Simulation summary

reaction of BBr3 with HN(CH3)2 to form BBr2N(CH3)2 and HBr in the gas phase by PW6B95-D3(BJ)//ωB97X-D3(BJ) (remark: the same calculation in ωB97M-V missed its lab check on activation energies) => Δ‡H at 298 K (singlet PES, referenced to separated reactants) -21.7 kJ mol⁻¹
GaInO4Zn [R3m, #160], silver on the zinc site (Ag_{Zn}), ordered structure, +1 charge state by GGA-PBEsol (remark: its small supercell probably lowers the symmetry) => 5th shortest Ag–O interatomic distance 2.18 Å, Ag–O stretching force constant for the 5th nearest O atom 3.1 eV/Å²
single Ta_Si substitutional defect in the first atomic layer of tetragonal MoSi2(110) with mixed Mo/Si termination by RPBE on rescaled rev-vdW-DF2 geometries (remark: the same calculation in rev-vdW-DF2 missed its lab check on pure metals) => substitution energy E_sub (Ta on the Si site, elemental solid reference states) 0.44 eV, energy of the impurity at this site relative to the same kind of site 4.5 Å deep (negative means more stable here) -1.70 eV
monoclinic O2Zr [P2_1/c, #14], niobium–gallium complex (Nb_{Zr}–Ga_{Zr}), charge -1, spin 1/2, about C1 symmetry, nucleus: O with 1 Nb at 1.99 Å, 1 Zr at 2.03 Å and 1 Ga at 2.09 Å, 1.99 Å from the atom with the most spin by DD-PBE0 on HSE06 geometries => isotropic ¹⁷O hyperfine constant A_iso 3.52 MHz, anisotropic ¹⁷O hyperfine coupling constant b (A∥ = a + 2b) -2.67 MHz, C_Q(¹⁷O) 1.17 MHz, ∫(ρ↑ − ρ↓) dV over the atom's Voronoi cell 0.023 electrons
HfO4Si [I4_1/amd, #141], scandium on the hafnium site (Sc_{Hf}), net spin moment: 2 μB for charge +1, 1 μB for charge 0 by HSE06 hybrid DFT (remark: the same atoms are lower as another defect; such energies were too low in their lab check) => vertical optical emission energy, conduction band to defect, charge +1 before capture 5.90 eV, vertical optical transition energy for hole ionization at q = +1 1.34 eV
ZrSiO4 [I41/amd], La on Zr's site next to interstitial H, in its lowest form at each charge by HSE06 hybrid DFT (remark: the supercell may bias an open shell's anisotropy; not checked against measurements) => ΔE_f (q = +2, E_F = E_VBM) at a hydrostatic volume change ΔV/V_0 = -1.5% 415 meV, ΔE_f (q = +2, E_F = E_VBM) at a hydrostatic volume change ΔV/V_0 = +1.5% -410 meV, E_form(ε_biax = -2%) − E_form(ε_biax = 0), (001) plane, q = +2, E_F = E_V 554 meV, E_form(ε_biax = +2%) − E_form(ε_biax = 0), (001) plane, q = +2, E_F = E_V -460 meV, E_form(ε = -1%) − E_form(ε = 0), uniaxial σ ∥ [100], q = +2, E_F = E_V, lowest-energy orientation 108 meV, E_form(ε = +1%) − E_form(ε = 0), uniaxial σ ∥ [100], q = +2, E_F = E_V, lowest-energy orientation -140 meV
elementary step RhCl(CO)2* → RhCl(CO)* + CO* on Rh(111) at an Al precoverage of 11.9 nm⁻², 1.01 nm² of surface per periodic cell by harmonic transition-state theory on optB88-vdW//rev-vdW-DF2 (remark: the same calculation in rev-vdW-DF2 missed its lab check on clean surfaces' barriers; the search may have missed a lower arrangement of the layer; may be too fast, as any rise to the separated fragments isn't counted) => base-10 logarithm of the reactive sticking coefficient at 300 °C 0.0
ZrSi2 [Cmcm], F migration by the interstitial mechanism, at the highest saddle for diffusion within the (010) plane, F next to 2 Si and 1 Zr by r2SCAN meta-GGA => QTAIM atomic charge q(F) -1.02 e, V_Bader(F) 9.6 Å3
α-cristobalite SiO2(101) with 4.9 single silanols per nm², reaction O-H* + SiHMe3 → O-SiMe3* + H2 (first ligand exchange), 1.63 nm² cell by rev-vdW-DF2//r2SCAN+rVV10 (remark: r2SCAN+rVV10 missed its lab check on barriers) => barrier height ΔE‡ referenced to the adsorbed reactant state 1.53 eV, barrier height measured from the separated reactants 1.13 eV, transition-state energy relative to the adsorbed products 2.50 eV, maximum rise in energy from any state to a later one on the full reaction and desorption profile 1.53 eV
diamond(111) with H covering the rest of the surface, reaction CH3* + H* → CH4(g) (recombinative desorption) at two neighbouring top atoms (C-CH3 and C-H), calculated in a cell of 0.88 square nanometers by RPBE//r2SCAN+rVV10 (remark: not checked against measurements; a structure isn't fully relaxed) => surface reaction energy before desorption of the gaseous product 2.48 eV, desorption energy of the gas-phase product -0.04 eV
amorphous In-Ga-Zn oxide (In:Ga:Zn = 1:3:6), O atom (bonded to 1 In, 1 Ga and 2 Zn at 1.92 to 2.23 Å), defect-free, quenched sample 5 by r2SCAN with semicore states (remark: such values missed their lab check; a learned potential made the glass) => C_Q(¹⁷O) 3.09 MHz
amorphous Ga-Zn oxide (Ga:Zn = 1:1), Zn atom (bonded to 4 O; 2.39 Å from the defect) at interstitial H (charge +1; as a hydroxyl; nearest metals Zn at 2.4 Å, Ga at 2.4 Å, Zn at 2.4 Å, Ga at 2.6 Å and Zn at 3.0 Å) by HSE06 on r2SCAN geometries (remark: such values missed their lab check; a learned potential made the glass; the sign means little, as η is near 1) => ⁶⁷Zn NQCC (C_Q) -22.4 MHz